Simulation summary

aqueous cleavage of the Si-O bond of SiF-O at a corner of the cage Si4O6, whose other corners bear H (a cluster model of SiO2) by F⁻, 3 extra explicit H2O, [etchant] = 1 M, associative pathway by LC-ωPBE-D3(BJ)/SMD//B3LYP-D4 (remark: this method missed its lab check; in ωB97M-V/SMD it lies below a neighboring minimum, so is no barrier from that side) → first transition-state free energy referenced to the reactants at infinite separation (silicon–fluorine bond formation, 25 °C) 40.0 kJ/mol
the aqueous oxidation of the Si-Si bond of SiF-Si at a corner of a ten-atom cage cut from silicon and capped with H, as on a (111) face (a cluster model of silicon) by peracetic acid, 3 further explicit waters, etchant at 1 mol/L, multistep oxidation by ωB97M-V/C-PCM//B3LYP-D4 (remark: this method missed its lab check; in ωB97M-V/SMD it lies below a neighboring minimum, so is no barrier from that side) → ΔG_TS1 referenced to the separate reactants (Si–O bond making and H transfer, T = 25 °C) 79.9 kJ/mol
aqueous cleavage of the Ge-Ge bond of GeH2(GeH3)-GeH3 (a cluster model of germanium) by HO2⁻ (keeping its O-O bond), 1 M etchant, +3 explicit H2O, direct reaction, no adduct formed by r2SCAN-D4/SMD//B3LYP-D4 (remark: this method missed its lab check; no saddle was found, so a constrained structure stands in for it; a structure keeps a stray imaginary mode) → ΔG‡ of the first step (concerted Ge–O formation and Ge–Ge cleavage) measured from the separated reactants at 25 °C 98.0 kJ/mol
neutral aqueous hydrolysis of Si(GeH3)3–GeH3 (a cluster mimicking SiGe) at the Si–Ge bond, in neat water with 3 additional explicit waters, direct route without adduct formation by LC-ωPBE-D3(BJ)/SMD//B3LYP-D4 (remark: this method missed its lab check; no saddle was found, so a constrained structure stands in for it) → Gibbs free energy ΔG of transition state 1 (where Si–O forms, Si–Ge breaks and H is transferred) relative to the reactants at infinite separation at 25 °C 155.2 kJ/mol